Simulation summary

crystal	symmetry	case	method	remark	result
bixbyite In<sub>2</sub>O<sub>3</sub>	-	substitutional Zn on the In site paired with substitutional Si on the In site, charge 0, C1 symmetry, local vibrational mode: the 2nd highest of 4 found about its light atoms, mainly a stretch of O-Si	DFT (r2SCAN)	its lab check passed, but had no case like this; the structure may be metastable in r2SCAN	isotope shift of the harmonic wavenumber (³⁰Si in place of ²⁸Si at the defect's Si) -4.8 cm-1; isotope shift of the harmonic wavenumber (¹⁸O in place of ¹⁶O at an O 1.69 Å from the defect's Si) -14.6 cm-1
GaP	-	Ga vacancy paired with substitutional Si on the Ga site, charge -2, Cs symmetry, local vibrational mode: the 4th highest of 4, mostly of atoms other than the defect's Si, in a phonon gap	DFT (r2SCAN)	its lab check passed, but had no case like this	isotope shift of the harmonic wavenumber (³⁰Si in place of ²⁸Si at the defect's Si) -0.3 cm-1
zinc-blende InP	F-43m	Mg on In's site next to P on In's site, charge +1, Cs symmetry, local vibrational mode: the 5th highest of 12 found about its light atoms	DFT (r2SCAN)	further local modes may be missing; may lie within the host's longitudinal optical band	isotope shift of the harmonic wavenumber (²⁶Mg in place of ²⁴Mg at the defect's Mg) -4.1 cm-1
theta-Al2O3	C2/m	interstitial H, charge -1, Cs symmetry, local vibrational mode: the 2nd highest of 3	DFT (r2SCAN)	-	isotope shift of the harmonic wavenumber (D in place of the defect's H) -510.4 cm-1; harmonic H/D wavenumber ratio (D in place of the defect's H) 1.393
ZnO	-	substitutional Si on the Zn site paired with substitutional Ag on the Zn site, charge +1, C1 symmetry, local vibrational mode: the 4th highest of 5, mostly of atoms other than the defect's Si	DFT (r2SCAN)	its lab check passed, but had no case like this	isotope shift of the harmonic wavenumber (³⁰Si in place of ²⁸Si at the defect's Si) -1.1 cm-1
GaAs	-	substitutional Te on the As site paired with substitutional B on the Ga site, charge +1, C3v symmetry, local vibrational mode: the 2nd highest of 2	DFT (r2SCAN)	-	isotope shift of the harmonic wavenumber (¹⁰B in place of ¹¹B at the defect's B) 19.2 cm-1
2H-MoS<sub>2</sub>	P6<sub>3</sub>/mmc, hexagonal	substitutional O on the S site paired with substitutional N on the S site, 2H polytype, at the measured lattice, charge -1, C3v symmetry, local vibrational mode: the highest of 3, shared by the defect's N and O	DFT (r2SCAN)	-	isotope shift of the harmonic wavenumber (¹⁵N in place of ¹⁴N at the defect's N) -12.7 cm-1; isotope shift of the harmonic wavenumber (¹⁸O in place of ¹⁶O at the defect's O) -15.3 cm-1
C-type Y<sub>2</sub>O<sub>3</sub>	-	O self-interstitial paired with substitutional Si on the Y site, charge -1, C1 symmetry, local vibrational mode: the 3rd highest of 5 found about its light atoms, mainly a stretch of O-Si	DFT (r2SCAN)	its lab check passed, but had no case like this	isotope shift of the harmonic wavenumber (³⁰Si in place of ²⁸Si at the defect's Si) -11.7 cm-1; isotope shift of the harmonic wavenumber (¹⁸O in place of ¹⁶O at an O 1.65 Å from the defect's Si) -20.5 cm-1
GaN	-	Li interstitial, charge +1, C3v symmetry, local vibrational mode: the 2nd highest of 2, in a phonon gap	DFT (r2SCAN)	its lab check passed, but had no case like this	isotope shift of the harmonic wavenumber (⁶Li in place of ⁷Li at the defect's Li) 30.1 cm-1
4H-SiC	-	substitutional B on the Si site paired with substitutional B on the C site, 4H polytype, charge 0, Cs symmetry, local vibrational mode: the 2nd highest of 2, mostly of atoms other than the defect's B and B, in a phonon gap	DFT (r2SCAN)	its lab check passed, but had no case like this	isotope shift of the harmonic wavenumber (¹⁰B in place of ¹¹B at both of the defect's B) 2.7 cm-1
diamond-cubic Ge	Fd-3m	Ga on Ge's site next to interstitial Li, at the measured lattice, charge 0, C3v symmetry, local vibrational mode: the highest of 2, mainly a stretch of Ga-Li	DFT (r2SCAN)	-	isotope shift of the harmonic wavenumber (⁶Li in place of ⁷Li at the defect's Li) 25.3 cm-1
CuAu-type In<sub>0.5</sub>Ga<sub>0.5</sub>As	-	In vacancy paired with substitutional Si on the In site, In and Ga in alternate (001) planes (the real alloy is mostly random), charge -1, Cs symmetry, local vibrational mode: the highest of 3	DFT (r2SCAN)	a nearby empty level may soften the modes too much	isotope shift of the harmonic wavenumber (³⁰Si in place of ²⁸Si at the defect's Si) -10.1 cm-1